DFT results

tetragonal CdSn4Se5 (space group I4/mmm)
functional: PET-OMat-S (machine-learned potential)
volume per atom: 27.1 Å³/atom

TiFe3Al2 (space group P4/mmm), -2.4% biaxial strain in the (001) plane
functional: MS2
volume per atom: 12.0 Å³/atom

tetragonal MgZr3N4 (space group I4/mmm)
functional: GGA-PBEsol
volume per atom: 11.5 Å³/atom

orthorhombic Al3Ga4N4As3 (space group Imm2)
functional: MACE-MPA-0 (machine-learned potential)
remark: doubtful: it relaxed to a cell whose proportions differ from the given one's by over 8%
volume per atom: 15.7 Å³/atom